Os₂GeSi₂ [No. 60] (temperature: 300) was studied in r²SCAN, where its lattice thermal conductivity in its best direction at 300 K by the Boltzmann equation in r2SCAN equals 6.30 W/(m K), its mean lattice thermal conductivity with one isotope of each element at 300 K by the Boltzmann equation in r2SCAN equals 5.23 W/(m K), its share of the heat-carrying phonons' scattering that is by four-phonon collisions at 300 K by the Boltzmann equation in r2SCAN equals 5.0 %, its free path beyond which half of the heat is carried at 300 K by the Boltzmann equation in r2SCAN equals 80.2 nm, its lattice thermal conductivity along a at 300 K by the Boltzmann equation in r2SCAN equals 4.15 W/(m K) and its lattice thermal conductivity along b at 300 K by the Boltzmann equation in r2SCAN equals 5.03 W/(m K).
The (10-14) surface of La2GeTe [R-3m] was studied in r2SCAN+rVV10, where its work function equals 3.68 eV.
Within r2SCAN+rVV10, Cd2(BF4)As [I-42d] is found to have a density of 3.95 g/cm³, an energy above competing phases of 33 meV/atom and a cohesive energy of 4.00 eV/atom.
Within the bands' velocities (r2SCAN, with PBEsol's spin-orbit correction), YTh₂H₆ [No. 71] (spin-orbit: if heavy) is found to have a plasma energy in r2SCAN, with any correction for spin-orbit coupling of 3.50 eV.
Sc₄GeS₃ [No. 139] was studied in anisotropic Eliashberg theory in r2SCAN, where its superconducting temperature by anisotropic Eliashberg theory in r2SCAN, with any correction for spin-orbit coupling equals 0.2 K.
Within r²SCAN, Pb2Sb2O7 [Ima2] is found to have a mean linear thermal expansion at 300 K in the full quasi-harmonic approximation by r2SCAN of 4.3 10⁻⁶/K and a share of the positive part of the expansion at 300 K that modes with a negative Grüneisen parameter cancel, by r2SCAN of 10 %.
Gd₂WO₆ [No. 19] was studied in r2SCAN, with HSE06's ε∞, where its highest vibration at Γ, with the longitudinal shift equals 839 cm⁻¹.
Within r²SCAN, the Y₂Ti₃O₉(010) surface [No. 62] is found to have an ionization energy of 5.77 eV.
InGeSe [No. 166] was studied in HSE06, where its computed least direct gap equals 0.75 eV and its computed band gap with spin-orbit coupling equals 0.72 eV.
Within HSE06, corundum-type Mg4Ta2O9 [P-3c1] is found to have a computed least direct gap of 5.98 eV.
Within r²SCAN, La3InPo6 [Cmc21] is found to have an energy of formation of -1.22 eV/atom.
Within r²SCAN, Gd3PS3 [Pm-3m] is found to have a net moment of 0.00 μB/atom.
TaSbO₅ [No. 9] was studied in a calculation of effective masses (r2SCAN on HSE06's structure, without spin-orbit coupling), where its density-of-states mass of the electrons equals 0.71 mₑ, its density-of-states mass of the holes equals 6.59 mₑ, its mean hole mass equals 6.03 mₑ, its electrons' least distance to the next band, among the states near their edge equals 0.55 eV, its electron mass in the lightest direction equals 0.54 mₑ and its electron mass in the heaviest direction equals 1.12 mₑ.
Within r²SCAN, the Be₅CO₅(110) surface [No. 31] is found to have a surface energy of 2.13 J/m2.
Sm₅TaMoO₁₂ [No. 5] was studied in r²SCAN, where its density equals 7.51 g/cm³ and its energy above competing phases equals 25 meV/atom.
Rb3KGa4O8 [P212121] (temperature: 300) was studied in Boltzmann equation in r2SCAN+rVV10, where its mean lattice thermal conductivity at 300 K by the Boltzmann equation in r2SCAN equals 1.05 W/(m K), its mean width of the phonons, as a share of their frequency, in r2SCAN with dispersion forces at 300 K equals 5.9 % and its share of the lattice thermal conductivity that is tunnelling between modes in r2SCAN with dispersion forces at 300 K equals 62 %.
IrTa3O9 [P6322] (gap: HSE06, wavelength: 589, thickness: 500) was studied in r²SCAN, where its computed Kane energy of the transition across the least direct gap equals 0.08 eV.
Within Meep, on r2SCAN with the gap of HSE06, 3R-MoSeS [R3m] is found to have a wire-grid extinction ratio at 365 nm of 53.5 dB and a wire-grid transmittance at 365 nm of 59 %.
Within r2SCAN+U, In₂Mo₂O₇ [No. 82] is found to have a computed band gap of 1.21 eV.
Within HSE06, Mg₄Zr₁₃O₃₀ [No. 2] (temperature: 300) is found to have a lattice thermal conductivity in its best direction at 300 K by the Boltzmann equation in HSE06 of 2.01 W/(m K), a mean lattice thermal conductivity with one isotope of each element at 300 K by the Boltzmann equation in HSE06 of 1.72 W/(m K), a share of the heat-carrying phonons' scattering that is by four-phonon collisions at 300 K by the Boltzmann equation in HSE06 of 17.9 %, a free path beyond which half of the heat is carried at 300 K by the Boltzmann equation in HSE06 of 4.6 nm, a lattice thermal conductivity along a at 300 K by the Boltzmann equation in HSE06 of 1.76 W/(m K) and a lattice thermal conductivity along b at 300 K by the Boltzmann equation in HSE06 of 1.87 W/(m K).
Within Boltzmann equation in r2SCAN, CuGaTeS [No. 9] (temperature: 300) is found to have a mean lattice thermal conductivity at 300 K by the Boltzmann equation in r2SCAN of 8.19 W/(m K), a lattice thermal conductivity in its worst direction at 300 K by the Boltzmann equation in r2SCAN of 7.14 W/(m K), a ratio of the best direction's lattice thermal conductivity to the worst's at 300 K by the Boltzmann equation in r2SCAN of 1.28, a mean width of the phonons, as a share of their frequency, at 300 K by the Boltzmann equation in r2SCAN of 1.90 % and a share of the lattice thermal conductivity that is tunnelling between modes at 300 K by the Boltzmann equation in r2SCAN of 0.95 %.
Within HSE06, B₂AsP [No. 115] is found to have a computed least direct gap of 1.99 eV.
WNiB [No. 63] was studied in PBEsol, where its bulk modulus equals 310 GPa.
Within AMSET in r2SCAN with spin-orbit coupling, Mg2WO5 [Cmcm] (temperature: 300, carriers: holes, doping: 19) is found to have a mobility of holes at 300 K by AMSET of 6 cm²/(V s), a Seebeck coefficient with 10¹⁹ holes per cm³ at 300 K by AMSET of 338 μV/K and a peak power factor with holes at 300 K by AMSET of 6.4 μW/(cm K²).
ZrMoC₂ [No. 160] was studied in r²SCAN, where its density equals 7.51 g/cm³, its energy above competing phases equals 120 meV/atom, its cohesive energy equals 7.11 eV/atom and its states at Fermi level equals 0.03 per eV per atom.
Within PBE0, of the electrons alone, at long wavelengths, SrClF₅ [No. 2] is found to have a birefringence of 0.195 and a refractive index of 1.445.
Within r2SCAN+rVV10, rock-salt LaO [No. 225] is found to have a volume of 16.9 Å³/atom.
Within HSE06, InGa7N8 [Cm] is found to have a lattice thermal conductivity in its best direction at 300 K by the Boltzmann equation in HSE06 of 103.72 W/(m K) and a rise in the lattice thermal conductivity in HSE06 at 300 K with one isotope of each element of 13.2 %.
LiBiS₂ [No. 166] was studied in r²SCAN, where its bulk modulus equals 46 GPa.
AgScS₂ [No. 141] was studied in HSE06, where its computed band gap equals 1.45 eV.
W₁₅Te₆Se₁₀S₁₄ [No. 174] was studied in r2SCAN+rVV10, where its density equals 8.33 g/cm³, its energy above competing phases equals 27 meV/atom and its cohesive energy equals 5.32 eV/atom.
Within r²SCAN, Ta₂AlC MAX phase [No. 194] is found to have a net moment of 0.00 μB/atom.